| formula | case | method | remark | ⁷³Ge A-tensor principal component with the smallest absolute value [MHz] | intermediate-magnitude principal value of the ⁷³Ge hyperfine tensor [MHz] | germanium-73 hyperfine interaction along the principal axis of strongest coupling [MHz] |
|---|---|---|---|---|---|---|
| diamond-cubic Ge | V_Ge-Fᵢ associate, at the measured lattice, charge 0, spin 1/2, about Cs symmetry, nucleus: Ge with 4 Ge at 2.45 Å, 4.0 Å from the atom with the most spin | HSE06 hybrid DFT | sensitive to the k-mesh; rough, as it's sensitive to the k-mesh; the isotropic part lacks core polarization | -16.4 | -17.0 | -23.8 |